{"formula": "CsBiMnSe3", "sg": "Cmcm", "xc": "r²SCAN+rVV10 shifted to the HSE06 gap", "refractive index in the long-wavelength limit": 2.82, "optical permittivity ε_opt": 7.95, "index of refraction n for 589 nm light": 3.02, "long-wavelength birefringence": 0.490, "Δn at 589 nm": 0.403, "photon energy hν at the 1 per micron onset of direct absorption [eV]": 1.58}
{"formula": "(O2)ZrF5", "sg": "Cmmm", "xc": "r²SCAN+rVV10 shifted to the HSE06 gap", "refractive index in the long-wavelength limit": 2.18, "optical permittivity ε_opt": 4.73, "long-wavelength birefringence": 1.181, "Δn at 589 nm": 0.232, "photon energy hν at the 1 per micron onset of direct absorption [eV]": 1.21, "computed optical absorption onset relative to Eg [eV]": 0.11}
{"formula": "ZnZrF6", "sg": "R-3", "xc": "r²SCAN shifted to the HSE06 gap", "refractive index in the long-wavelength limit": 1.47, "optical permittivity ε_opt": 2.15, "index of refraction n for 589 nm light": 1.47, "long-wavelength birefringence": 0.003, "Δn at 589 nm": 0.003, "Vd": 81}
{"formula": "Cs2ThIBr5", "sg": "I4mm", "xc": "r²SCAN+rVV10 shifted to the HSE06 gap", "refractive index in the long-wavelength limit": 1.85, "optical permittivity ε_opt": 3.41, "index of refraction n for 589 nm light": 1.89, "long-wavelength birefringence": 0.020, "Δn at 589 nm": 0.026, "Vd": 26}
{"formula": "AgSnVO5", "sg": "C2/c", "xc": "r²SCAN shifted to the HSE06 gap", "refractive index in the long-wavelength limit": 2.07, "optical permittivity ε_opt": 4.30, "index of refraction n for 589 nm light": 2.15, "long-wavelength birefringence": 0.086, "Δn at 589 nm": 0.107, "Vd": 18}
{"formula": "NaCeP2S6", "sg": "P-1", "xc": "r²SCAN shifted to the HSE06 gap", "refractive index in the long-wavelength limit": 2.06, "optical permittivity ε_opt": 4.26, "index of refraction n for 589 nm light": 2.11, "long-wavelength birefringence": 0.153, "Δn at 589 nm": 0.163, "Vd": 33}
{"formula": "LaNCl3", "sg": "P-1", "xc": "r²SCAN+rVV10 shifted to the HSE06 gap", "refractive index in the long-wavelength limit": 1.71, "optical permittivity ε_opt": 2.92, "index of refraction n for 589 nm light": 1.74, "long-wavelength birefringence": 0.053, "Δn at 589 nm": 0.056, "Vd": 40}
{"formula": "Cu2HfBr6", "sg": "R-3", "xc": "r²SCAN+rVV10 shifted to the HSE06 gap", "refractive index in the long-wavelength limit": 2.16, "optical permittivity ε_opt": 4.66, "index of refraction n for 589 nm light": 2.28, "long-wavelength birefringence": 0.099, "Δn at 589 nm": 0.121, "Vd": 11}
{"formula": "TlCaTiCl6", "sg": "C2/c", "xc": "r²SCAN+U+rVV10 shifted to the HSE06 gap", "refractive index in the long-wavelength limit": 1.80, "optical permittivity ε_opt": 3.24, "index of refraction n for 589 nm light": 1.85, "long-wavelength birefringence": 0.016, "Δn at 589 nm": 0.020, "photon energy hν at the 1 per micron onset of direct absorption [eV]": 2.78}
{"formula": "Y3BiO6", "sg": "R-3", "xc": "r²SCAN shifted to the HSE06 gap", "refractive index in the long-wavelength limit": 2.07, "optical permittivity ε_opt": 4.28, "index of refraction n for 589 nm light": 2.13, "long-wavelength birefringence": 0.004, "Δn at 589 nm": 0.009, "Vd": 25}
{"formula": "NdAlH6", "sg": "R-3m", "xc": "r²SCAN shifted to the HSE06 gap", "refractive index in the long-wavelength limit": 2.34, "optical permittivity ε_opt": 5.48, "index of refraction n for 589 nm light": 2.47, "long-wavelength birefringence": 0.026, "Δn at 589 nm": 0.021, "Vd": 14}
{"formula": "RbBrCl2", "sg": "R-3m", "xc": "r²SCAN+rVV10 shifted to the HSE06 gap", "refractive index in the long-wavelength limit": 1.93, "optical permittivity ε_opt": 3.72, "index of refraction n for 589 nm light": 2.00, "long-wavelength birefringence": 0.810, "Δn at 589 nm": 0.950, "photon energy hν at the 1 per micron onset of direct absorption [eV]": 3.82}
{"formula": "Pb(SeH)Br", "sg": "C2/m", "xc": "r²SCAN+rVV10 shifted to the HSE06 gap", "refractive index in the long-wavelength limit": 2.44, "optical permittivity ε_opt": 5.95, "index of refraction n for 589 nm light": 2.63, "long-wavelength birefringence": 0.152, "Δn at 589 nm": 0.218, "photon energy hν at the 1 per micron onset of direct absorption [eV]": 2.48}
{"formula": "Fr3K2AgSb2", "sg": "R-3m", "xc": "r²SCAN+rVV10 shifted to the HSE06 gap", "refractive index in the long-wavelength limit": 2.68, "optical permittivity ε_opt": 7.17, "index of refraction n for 589 nm light": 3.77, "long-wavelength birefringence": 0.279, "Δn at 589 nm": 0.609, "photon energy hν at the 1 per micron onset of direct absorption [eV]": 1.76}
{"formula": "Ce2I3Cl3", "sg": "P-6", "xc": "r²SCAN+U shifted to the HSE06 gap", "refractive index in the long-wavelength limit": 2.03, "optical permittivity ε_opt": 4.10, "index of refraction n for 589 nm light": 2.08, "long-wavelength birefringence": 0.036, "Δn at 589 nm": 0.041, "Vd": 27}
{"formula": "KPbAs", "sg": "P63mc", "xc": "r²SCAN+rVV10 shifted to the HSE06 gap", "refractive index in the long-wavelength limit": 3.29, "optical permittivity ε_opt": 10.8, "index of refraction n for 589 nm light": 4.01, "long-wavelength birefringence": 0.464, "Δn at 589 nm": 1.194, "photon energy hν at the 1 per micron onset of direct absorption [eV]": 0.86}